HSE06 (relaxed in HSE06) gives H at an interstitial site in amorphous In-Ga-Zn oxide (In:Ga:Zn = 3:1:1 at. ratio) (remark: a learned potential made the glass; probably too shallow; leaves out levels buried in the valence band) a std. dev. over sites of the occupied H KS level, charge -1 of 0.18 eV. HISS predicts that H at an interstitial site in amorphous In-Ga-Zn oxide (In:Ga:Zn = 10:1:1 at. ratio) (remark: a learned potential made the glass; leaves out levels buried in the valence band) has a std. dev. over sites of the occupied H KS level, charge -1 of 0.20 eV. DD-PBE0 gives interstitial hydrogen in amorphous Ga2O3 (remark: a learned potential made the glass; leaves out levels buried in the valence band) a std. dev. over sites of the occupied H KS level, charge -1 of 0.26 eV. HISS gives hydrogen interstitial (H_i) in a-InGaZnO4 quenched at a rate of 3 K/ps (remark: a learned potential made the glass; leaves out levels buried in the valence band) a std. dev. over sites of the occupied H KS level, charge -1 of 0.19 eV. HISS predicts that interstitial H in amorphous In-Zn oxide (In:Zn = 1:5) (remark: a learned potential made the glass; leaves out levels buried in the valence band) has a std. dev. over sites of the occupied H KS level, charge -1 of 0.25 eV. HISS gives H interstitial in amorphous Ga-Zn-O (Ga:Zn = 1:2) (remark: a learned potential made the glass; leaves out levels buried in the valence band) a std. dev. over sites of the occupied H KS level, charge -1 of 0.29 eV. HISS predicts that H at an interstitial site in amorphous In-Ga-Zn oxide (In:Ga:Zn = 3:2:1 at. ratio) (remark: a learned potential made the glass; leaves out levels buried in the valence band) has a std. dev. over sites of the occupied H KS level, charge -1 of 0.21 eV. hybrid DFT (HSE06) predicts that interstitial H in amorphous In-Ga-Zn oxide (In:Ga:Zn = 2:1:2) (remark: a learned potential made the glass; probably too shallow; leaves out levels buried in the valence band) has a std. dev. over sites of the occupied H KS level, charge -1 of 0.21 eV.